{"formula": "La3FeGaS7", "sg": "P6_3, #173", "case": "FM ordering", "xc": "HSE06", "remark": "doubtful: a missing or small moment may come from starting with too little spin, or none", "largest atomic spin magnetic moment [Bohr magnetons]": 0.000}
{"formula": "CsCrSO6", "sg": "P312, #149", "case": "two-up, one-down spin sequence", "xc": "M11", "largest atomic spin magnetic moment [Bohr magnetons]": 1.184}
{"formula": "C8H28F10N4O2Ti2", "sg": "P2_1/c, #14", "xc": "PBEsol", "remark": "not the ground state", "largest atomic spin magnetic moment [Bohr magnetons]": 0.681}
{"formula": "Ba2SrMnO6", "sg": "Fm-3m, #225", "xc": "HSE06", "largest atomic spin magnetic moment [Bohr magnetons]": 2.960}
{"formula": "Sr3IrO6", "sg": "Fm-3m, #225", "case": "cell parameters taken from Ba3IrO6", "xc": "r2SCAN", "largest atomic spin magnetic moment [Bohr magnetons]": 1.689}
{"formula": "Sr3MgFe2O9", "sg": "P-3m1", "xc": "PBEsol+U", "largest atomic spin magnetic moment [Bohr magnetons]": 3.101}
{"formula": "C4MnNTe5", "sg": "C2/c", "xc": "HSE06+D3(BJ)", "remark": "doubtful: differences from other cells or methods may come from unequal k-meshes, smearings or other settings", "largest atomic spin magnetic moment [Bohr magnetons]": 1.891}
{"formula": "Ca3CoO", "sg": "Pm-3m", "case": "spins up-up-down", "xc": "PBEsol", "largest atomic spin magnetic moment [Bohr magnetons]": 1.333, "relative energy vs. the run started with all spins parallel [meV per Co atom]": 39.32, "density of states within about 0.4 eV of the Fermi energy [states/eV per atom]": 1.102, "spin polarization near the Fermi level [%]": -11.53}
{"formula": "Fe2Ga2S5", "sg": "P-3m1, #164", "xc": "HSE06", "remark": "not the ground state", "largest atomic spin magnetic moment [Bohr magnetons]": 3.626}
{"formula": "K4TiVF10", "sg": "C2/m, #12", "xc": "N12", "largest atomic spin magnetic moment [Bohr magnetons]": 2.074}
{"formula": "CuP2MoSe6", "sg": "C2", "xc": "rev-vdW-DF2", "largest atomic spin magnetic moment [Bohr magnetons]": 2.049}
{"formula": "Eu2PBr", "sg": "R-3m, #166", "case": "+2% strain applied along the [11-20] axis", "xc": "HSE06", "largest atomic spin magnetic moment [Bohr magnetons]": 6.704}
{"formula": "Cu2MnSiS3Se", "sg": "Cm, #8", "case": "at 7.5 gigapascals", "xc": "rSCAN", "largest atomic spin magnetic moment [Bohr magnetons]": 4.291}
{"formula": "BaCrS2", "sg": "P4/nmm, #129", "case": "up-up-down-down antiferromagnetic order", "xc": "PBEsol+SOC", "largest atomic spin magnetic moment [Bohr magnetons]": 3.183, "largest absolute orbital contribution to an atom's magnetic moment [Bohr magnetons]": 0.009, "magnetic energy difference ΔE vs. the FM-start calculation [meV per Cr atom]": 33.01}
{"formula": "La2NiPtO6", "sg": "C2/m, #12", "case": "ferromagnetic alignment", "xc": "r2SCAN", "largest atomic spin magnetic moment [Bohr magnetons]": 1.585}
{"formula": "Fe3Al", "sg": "Fm-3m", "expt.": "ordered moment 1.46 μB (for Fe, Fe II site, average)", "xc": "HSE06", "remark": "doubtful: the run may have ended in a false, metastable or unconverged electronic or spin state", "largest atomic spin magnetic moment [Bohr magnetons]": 2.974}
{"formula": "Cs2UCl6", "sg": "P-3m1", "xc": "HSE06", "largest atomic spin magnetic moment [Bohr magnetons]": 2.017}
{"formula": "KMnBiCl6", "sg": "P312", "case": "spins alternating (10-10) planes", "xc": "PBEsol", "largest atomic spin magnetic moment [Bohr magnetons]": 4.406, "E − EFM (FM-initialized reference) [meV per Mn atom]": -1.64}
{"formula": "CrMoF6", "sg": "R-3, #148", "xc": "HSE06", "largest atomic spin magnetic moment [Bohr magnetons]": 2.938}
{"formula": "SrAu3Ni2", "sg": "P6/mmm, #191", "xc": "HSE06", "remark": "doubtful: the run may have ended in a false, metastable or unconverged electronic or spin state", "largest atomic spin magnetic moment [Bohr magnetons]": 0.686}
{"formula": "NiC2N2SeS", "sg": "Cm, #8", "case": "two-up, one-down spin sequence", "xc": "LDA+U", "largest atomic spin magnetic moment [Bohr magnetons]": 1.379}
{"formula": "double perovskite La2FeCoO6", "sg": "R-3, #148", "xc": "HSE06", "largest atomic spin magnetic moment [Bohr magnetons]": 4.131, "median photon energy hν for optical transitions [eV]": 8.348}
{"formula": "UPt", "sg": "Cmcm", "case": "+3.6% biaxial strain in the (001) plane", "xc": "TM", "remark": "doubtful: a label or description may not fit the structure that was computed", "largest atomic spin magnetic moment [Bohr magnetons]": 1.566}
{"formula": "Na3Mn2BiO6", "sg": "C2/m, #12", "case": "at 15 gigapascals", "xc": "r2SCAN", "largest atomic spin magnetic moment [Bohr magnetons]": 3.604}